Computed values

ωB97M-V/C-PCM//B3LYP-D4 run on the aqueous cleavage of the B-O bond of B(OH)2-OPO(OH)2 (a cluster model of borophosphosilicate glass) by acid hydrolysis with H3O⁺, 3 further explicit waters, etchant at 1 mol/L, associative path (remark: this method missed its lab check; probably too high, as the hydronium must stay beside the bond) finished: activation free energy at 25 °C (largest rise from the reactants or any earlier minimum) = 53.9 kJ/mol, log₁₀(k_TST/s⁻¹) per bond (25 °C, [etchant] = 1 M) = 3.4
ωB97M-V/C-PCM//B3LYP-D4 run on neutral Si–N hydrolysis of Si(NHSiH3)2(NH2)-NH2 (Si3N4 cluster model) in water, extra explicit H2O: 3, medium: pure water, path: associative, not the lowest found (remark: this method missed its lab check; ωB97M-V's Si-N barriers are far below those from measured etch rates) finished: activation free energy at 25 °C (largest rise from the reactants or any earlier minimum) = 85.4 kJ/mol
r²SCAN-D4/SMD//B3LYP-D4 run on the aqueous cleavage of the Si-C bond of Si(OH)3-C≡CH (a cluster model of a low-k film, as made or after a plasma) by HF2⁻, 3 further explicit waters, etchant at 1 mol/L, associative path (remark: this method missed its lab check; B3LYP-D4 and ωB97M-V disagree, so the saddle may be misplaced) finished: activation free energy at 25 °C (largest rise from the reactants or any earlier minimum) = 53.7 kJ/mol, log₁₀(k_TST/s⁻¹) per bond (25 °C, [etchant] = 1 M) = 3.4
r²SCAN-D4/SMD//B3LYP-D4 run on Si-H cleavage by OH⁻(aq) in Si(SiH3)F2-H (cluster model for Si), plus 3 explicit H2O, etchant conc. 1 M, proceeding associatively on a path other than the lowest found (remark: this method missed its lab check; rough, as a constrained structure stands in for a saddle) finished: activation free energy at 25 °C (largest rise from the reactants or any earlier minimum) = 50.2 kJ/mol
LC-ωPBE-D3(BJ)/SMD//B3LYP-D4 run on aqueous cleavage of the Si-O bond of Si(CH3)3-OSi(OH)3 (a cluster model of a silylated oxide or low-k film) by water (helped by NH4⁺), direct mechanism with no adduct intermediate, 3 additional explicit waters, etchant concentration 1 mol/L (remark: this method missed its lab check) finished: activation free energy at 25 °C (largest rise from the reactants or any earlier minimum) = 130.7 kJ/mol, log₁₀(k_TST/s⁻¹) per bond (25 °C, [etchant] = 1 M) = -10.1
PBE0-D3(BJ)/SMD//B3LYP-D4 run on aqueous oxidation of the Si-Si bond of SiF-Si at a corner of a ten-atom cage cut from silicon and capped with H, as on a (111) face (a cluster model of silicon) by peracetic acid, microsolvated by 3 additional H2O, c(etchant) = 1 mol/L, oxidation in multiple steps (remark: this method missed its lab check) finished: activation free energy at 25 °C (largest rise from the reactants or any earlier minimum) = 74.7 kJ/mol, log₁₀(k_TST/s⁻¹) per bond (25 °C, [etchant] = 1 M) = -0.3
ωB97M-V/C-PCM//B3LYP-D4 run on aqueous cleavage of the Si-H bond of Si(SiH3)(CH3)(OH)-H (a cluster model of silicon with carbon) by F⁻, plus 3 explicit H2O, etchant conc. 1 M, proceeding associatively on a path other than the lowest found (remark: this method missed its lab check) finished: activation free energy at 25 °C (largest rise from the reactants or any earlier minimum) = 77.9 kJ/mol
r²SCAN-D4/SMD//B3LYP-D4 run on aqueous-phase silicon–germanium bond oxidation of Si(OSiH3)(GeH3)2-GeH3 (a model cluster for SiGe covered by its native oxide) with H2O2 as the oxidant, microsolvated by 3 additional H2O, c(etchant) = 1 mol/L, oxidation in multiple steps (remark: this method missed its lab check; ωB97M-V's barriers for Ge and SiGe are far above those from measured etch rates) finished: activation free energy at 25 °C (largest rise from the reactants or any earlier minimum) = 71.4 kJ/mol, log₁₀(k_TST/s⁻¹) per bond (25 °C, [etchant] = 1 M) = 0.3
PBE0-D3(BJ)/SMD//B3LYP-D4 run on the aqueous cleavage of the Si-C bond of Si(OH)2F-CH3 (a cluster model of a low-k organosilicate) by HF, 3 further explicit waters, etchant at 1 mol/L, an alternative to the lowest path found, associative path (remark: this method missed its lab check) finished: activation free energy at 25 °C (largest rise from the reactants or any earlier minimum) = 150.4 kJ/mol
ωB97M-V/C-PCM//B3LYP-D4 run on aqueous cleavage of the Si-C bond of Si(OH)3-CH2OH (a cluster model of a low-k film, as made or after a plasma) by water, associative reaction in pure water with 3 more waters included explicitly (remark: this method missed its lab check) finished: activation free energy at 25 °C (largest rise from the reactants or any earlier minimum) = 166.4 kJ/mol, common logarithm of the transition-state theory (TST) rate per bond per second in pure water at 25 °C = -16.4
DLPNO-CCSD(T)/CBS//B3LYP-D4 plus ωB97M-V/SMD solvation run on Si–N bond cleavage in Si(NH2)3-NHCH3 (a cluster model of SiCN) by F⁻ in aqueous solution, 3 additional explicit H₂O, etchant at 1 mol L⁻¹, associative reaction path (remark: this method missed its lab check; ωB97M-V's Si-N barriers are far below those from measured etch rates) finished: activation free energy at 25 °C (largest rise from the reactants or any earlier minimum) = 80.0 kJ/mol, log₁₀(k_TST/s⁻¹) per bond (25 °C, [etchant] = 1 M) = -1.2
DLPNO-CCSD(T)/CBS//B3LYP-D4 plus ωB97M-V/SMD solvation run on aqueous cleavage of the Al-N bond of [Al(OH)3-NH2]⁻ (a cluster model of AlN in an alkali) by water, hydrolysis pathway, in pure water, 3 extra water molecules treated explicitly (remark: this method missed its lab check; the metal has fewer neighbors than in many solids, so may react far more easily than its film; the metal may hold too few waters; ωB97M-V's barriers on metals are below measured ones) finished: activation free energy at 25 °C (largest rise from the reactants or any earlier minimum) = 3.5 kJ/mol, common logarithm of the transition-state theory (TST) rate per bond per second in pure water at 25 °C = 12.2
r²SCAN-D4/SMD//B3LYP-D4 run on oxidative attack of CH3C(O)OOH on the Ge–H bond of the SiGe model cluster Ge(SiH3)F2-H in aqueous solution, microsolvated by 3 additional H2O, c(etchant) = 1 mol/L, oxidation in multiple steps (remark: this method missed its lab check; ωB97M-V's barriers for Ge and SiGe are far above those from measured etch rates) finished: activation free energy at 25 °C (largest rise from the reactants or any earlier minimum) = 79.6 kJ/mol, log₁₀(k_TST/s⁻¹) per bond (25 °C, [etchant] = 1 M) = -1.2
PBE0-D3(BJ)/SMD//B3LYP-D4 run on aqueous cleavage of the Al-O bond of [Al(OH)(H2O)4-OH2]²⁺ by water, neat H₂O, water-exchange pathway, 3 added explicit H₂O (remark: this method missed its lab check; continuum solvation is poor at so high a charge; ωB97M-V's barriers on metals are below measured ones) finished: activation free energy at 25 °C (largest rise from the reactants or any earlier minimum) = 32.1 kJ/mol, common logarithm of the transition-state theory (TST) rate per bond per second in pure water at 25 °C = 7.2
ωB97M-V/SMD//B3LYP-D4 run on neutral Si–N hydrolysis of Si(OH)3-NH2 (Si3N4 cluster model) in water, associative reaction in pure water with 3 more waters included explicitly (remark: this method missed its lab check; ωB97M-V's Si-N barriers are far below those from measured etch rates) finished: activation free energy at 25 °C (largest rise from the reactants or any earlier minimum) = 53.9 kJ/mol, common logarithm of the transition-state theory (TST) rate per bond per second in pure water at 25 °C = 3.4
r²SCAN-D4/SMD//B3LYP-D4 run on the aqueous cleavage of the Ge-O bond of Ge(GeH3)3-OH (a cluster model of germanium) by HCl, 3 further explicit waters, etchant at 1 mol/L, its parts already together, direct path with no adduct (remark: this method missed its lab check) finished: effective activation Gibbs energy at 25 °C (maximum rise above the lowest preceding minimum, reactants and off-path minima included) = 28.0 kJ/mol, log10 of the Eyring rate constant per bond (s⁻¹) at 25 °C and 1 M preassociated etchant = 7.9
ωB97M-V/C-PCM//B3LYP-D4 run on the aqueous cleavage of the Y-O bond of YCl2(H2O)-OY(OH)2(H2O) (a cluster model of Y2O3) by HF2⁻, 3 further explicit waters, etchant at 1 mol/L, a path on which the metal first binds the new group (remark: this method missed its lab check; the metal has fewer neighbors than in many solids, so may react far more easily than its film; the metal may hold too few waters; ωB97M-V's barriers on metals are below measured ones; forms with a further bridge, which can be much lower, were left out) finished: activation free energy at 25 °C (largest rise from the reactants or any earlier minimum) = 68.6 kJ/mol, log₁₀(k_TST/s⁻¹) per bond (25 °C, [etchant] = 1 M) = 0.8
PBE0-D3(BJ)/SMD//B3LYP-D4 run on aqueous-phase H2O2 oxidation of the Si-Si bond in a Si(SiH3)(SnH3)(OH)-SiH3 cluster representing SiGeSn, one-step oxidation, [etchant] = 1 M, 3 extra explicit H2O (remark: this method missed its lab check; a lower path may exist) finished: activation free energy at 25 °C (largest rise from the reactants or any earlier minimum) = 118.3 kJ/mol, log₁₀(k_TST/s⁻¹) per bond (25 °C, [etchant] = 1 M) = -7.9
ωB97M-V/C-PCM//B3LYP-D4 run on the aqueous cleavage of the Si-O bond of Si(OH)F2-OSiH3 (a cluster model of SiO2) by F⁻, 3 further explicit waters, etchant at 1 mol/L, associative path (remark: this method missed its lab check) finished: activation free energy at 25 °C (largest rise from the reactants or any earlier minimum) = 69.2 kJ/mol, log₁₀(k_TST/s⁻¹) per bond (25 °C, [etchant] = 1 M) = 0.7
r²SCAN-D4/SMD//B3LYP-D4 run on Sn–O bond cleavage in Sn(OH)3-OSn(OH)3 (a cluster model of SnO2) by F⁻ in aqueous solution, 1 further explicit water, etchant at 1 mol/L, a path on which the metal first binds the new group (remark: this method missed its lab check; the metal has fewer neighbors than in many solids, so may react far more easily than its film; the metal may hold too few waters; with so few waters the separated reactants lie too high, so the etchant seems too reactive; ωB97M-V's barriers on metals are below measured ones; forms with a further bridge, which can be much lower, were left out) finished: activation free energy at 25 °C (largest rise from the reactants or any earlier minimum) = 65.2 kJ/mol, log₁₀(k_TST/s⁻¹) per bond (25 °C, [etchant] = 1 M) = 1.4
ωB97M-V/SMD//B3LYP-D4 run on Si–N bond cleavage in the silicon nitride cluster model Si(NHSiH3)2(OH)-NHSiH3 by two HF molecules in aqueous solution, extra explicit H2O: 3, etchant: 1 mol/L, preassociated, mechanism: associative (remark: this method missed its lab check; ωB97M-V's Si-N barriers are far below those from measured etch rates) finished: activation free energy at 25 °C (largest rise from the reactants or any earlier minimum) = 39.6 kJ/mol, log10 of the Eyring rate constant per bond (s⁻¹) at 25 °C and 1 M preassociated etchant = 5.9
ωB97M-V/SMD//B3LYP-D4 run on H2O2-induced Ge–Ge bond oxidation in a GeH2(OH)-GeH3 cluster modeling elemental Ge under aqueous conditions, 3 extra explicit H2O, [etchant] = 1 M, one-step oxidation, not the lowest path found (remark: this method missed its lab check; probably too high, as this functional overestimates saddles with a long O-O bond; ωB97M-V's barriers for Ge and SiGe are far above those from measured etch rates) finished: activation free energy at 25 °C (largest rise from the reactants or any earlier minimum) = 171.9 kJ/mol
ωB97M-V/SMD//B3LYP-D4 run on wet-etch step in which aqueous HF2⁻ breaks the SiH-Si bond at a Si(111)-like corner of the H-capped Si10 cage, 3 additional explicit H₂O, etchant at 1 mol L⁻¹, associative reaction path (remark: this method missed its lab check; a lower path may exist) finished: activation free energy at 25 °C (largest rise from the reactants or any earlier minimum) = 112.8 kJ/mol, log₁₀(k_TST/s⁻¹) per bond (25 °C, [etchant] = 1 M) = -7.0, log_10 of the per-bond second-order Eyring rate constant (M⁻¹ s⁻¹) at 25 °C in the dilute limit = -7.0
ωB97M-V/SMD//B3LYP-D4 run on the aqueous cleavage of the Si-Br bond of Si(SiH3)3-Br (a cluster model of silicon after a halogen's etch) by HF, 1 further explicit water, etchant at 1 mol/L, associative path (remark: this method missed its lab check; rough, as its top isn't a saddle) finished: activation free energy at 25 °C (largest rise from the reactants or any earlier minimum) = 82.3 kJ/mol, log₁₀(k_TST/s⁻¹) per bond (25 °C, [etchant] = 1 M) = -1.6, log_10 of the per-bond second-order Eyring rate constant (M⁻¹ s⁻¹) at 25 °C in the dilute limit = -1.6
ωB97M-V/C-PCM//B3LYP-D4 run on HF-assisted hydrolysis of the Si–O bond in Si(OSiH3)2(CH3)-OSiH3 (a low-k organosilicate cluster model) in aqueous solution, direct mechanism with no adduct intermediate, 3 additional explicit waters, etchant concentration 1 mol/L (remark: this method missed its lab check) finished: activation free energy at 25 °C (largest rise from the reactants or any earlier minimum) = 114.5 kJ/mol, log₁₀(k_TST/s⁻¹) per bond (25 °C, [etchant] = 1 M) = -7.3
PBE0-D3(BJ)/SMD//B3LYP-D4 run on wet-etch step in which aqueous H2PO4⁻ breaks the Si-O bond of the SiO2 cluster model Si(OH)F2-OSiH3, 3 additional explicit H₂O, etchant at 1 mol L⁻¹, associative reaction path (remark: this method missed its lab check) finished: activation free energy at 25 °C (largest rise from the reactants or any earlier minimum) = 32.9 kJ/mol, log₁₀(k_TST/s⁻¹) per bond (25 °C, [etchant] = 1 M) = 7.0
PBE0-D3(BJ)/SMD//B3LYP-D4 run on aqueous Si–N hydrolysis (cluster: Si(NH2)3-NHCH3, model for: SiCN, reagent: H2O, assisting species: H3PO4), plus 3 explicit H2O, etchant conc. 1 M, proceeding associatively on a path other than the lowest found (remark: this method missed its lab check; ωB97M-V's Si-N barriers are far below those from measured etch rates) finished: activation free energy at 25 °C (largest rise from the reactants or any earlier minimum) = 48.4 kJ/mol
ωB97M-V/SMD//B3LYP-D4 run on the aqueous cleavage of the Ge-Si bond of GeH2(OH)-SiH3 (a cluster model of SiGe) by HF, 3 further explicit waters, etchant at 1 mol/L, an alternative to the lowest path found, associative path (remark: this method missed its lab check; ωB97M-V's barriers for Ge and SiGe are far above those from measured etch rates) finished: activation free energy at 25 °C (largest rise from the reactants or any earlier minimum) = 156.6 kJ/mol
ωB97M-V/SMD//B3LYP-D4 run on cleavage of the Si–Si bond in the Si cluster model SiH2(OH)-SiH2SiH3 by HF in water, plus 3 explicit H2O, etchant conc. 1 M, proceeding associatively on a path other than the lowest found (remark: this method missed its lab check) finished: activation free energy at 25 °C (largest rise from the reactants or any earlier minimum) = 76.8 kJ/mol
DLPNO-CCSD(T)/CBS//B3LYP-D4 plus ωB97M-V/SMD solvation run on aqueous cleavage of the B-N bond of B(OH)2-NHB(NH2)2 (a cluster model of boron nitride) by acid hydrolysis with H3O⁺, 3 additional explicit H₂O, etchant at 1 mol L⁻¹, associative reaction path (remark: this method missed its lab check) finished: activation free energy at 25 °C (largest rise from the reactants or any earlier minimum) = 48.6 kJ/mol, log₁₀(k_TST/s⁻¹) per bond (25 °C, [etchant] = 1 M) = 4.3
r²SCAN-D4/SMD//B3LYP-D4 run on reaction of HBr with Al(OH)2(H2O)–NHAl(OH)2(H2O) (model compound for AlN) that cleaves the Al–N linkage in aqueous solution, reactants plus 3 explicit H2O, preformed etchant complex conc. 1 M, direct non-adduct route (remark: this method missed its lab check; the metal has fewer neighbors than in many solids, so may react far more easily than its film; the metal may hold too few waters; ωB97M-V's barriers on metals are below measured ones; forms with a further bridge, which can be much lower, were left out) finished: activation free energy at 25 °C (largest rise from the reactants or any earlier minimum) = 69.3 kJ/mol, log10 of the Eyring rate constant per bond (s⁻¹) at 25 °C and 1 M preassociated etchant = 0.7
LC-ωPBE-D3(BJ)/SMD//B3LYP-D4 run on F⁻-induced Si–C bond rupture in Si(OH)3-C(SiH3)3 (a molecular model of SiC or SiCO) in aqueous media, plus 3 explicit H2O, etchant conc. 1 M, proceeding associatively on a path other than the lowest found (remark: this method missed its lab check) finished: activation free energy at 25 °C (largest rise from the reactants or any earlier minimum) = 98.0 kJ/mol